Simulation summary

SiH2I adsorbed on Si-terminated CoSi2(111) precovered with 2.7 Me-amd per nm² (1.49 nm² cell, Me-amd: N,N'-dimethylacetamidinate) was studied in RPBE//rev-vdW-DF2 (remark: the same calculation in rev-vdW-DF2 missed its lab check on clean surfaces; an adsorbed state may be short-lived; the layer has a lower arrangement that the search missed), where its formation energy referenced to gas-phase SiH4, HI and H2 equals -0.70 eV.
Within RPBE//rev-vdW-DF2, the reaction Ru(C6H6)(chd)* + O* → Ru(cyclo[CH2CHCHCHCHCH])(C6H6)* + OH* on Ru(10-11) (chd: 1,3-cyclohexadiene) is found to have an E_act vs. separately adsorbed reactants of 2.68 eV.
S-substituted GaSb (F-43m, Sb-site dopant fraction 6.25%, dopant concentration 1.1×10²¹ cm⁻³) (periodic array of neutral dopants, at the undoped r2SCAN+rVV10 lattice, no spin-orbit coupling) was studied in LAK on r2SCAN geometries (remark: not checked against measurements; the sampled k-points may miss some valleys), where its E_F relative to the CB edge (undoped host, equal number of excess electrons, jellium countercharge) equals 0.566 eV.
Within harmonic transition-state theory on RPBE//rev-vdW-DF2, the loss of one F atom from adsorbed SiF3N(CH3)2 to the Si/Ti-terminated Ti5Si3(0001) surface, leaving SiF2N(CH3)2* and F* (remark: the program warned about an electronic state; the barrier may be too low, as DFT didn't follow the whole path) is found to have a base-10 logarithm of the forward reaction rate constant in s⁻¹ at 200 °C of 12.2, a base-10 logarithm of the forward reaction rate constant in s⁻¹ at 300 °C of 12.4, a base-10 logarithm of the forward reaction rate constant in s⁻¹ at 400 °C of 12.5, a log10 of the site-normalized backward rate constant in s⁻¹ at unit coverages, 300 °C of -0.3 and a base-10 logarithm of the reactive sticking coefficient at 300 °C of -1.1.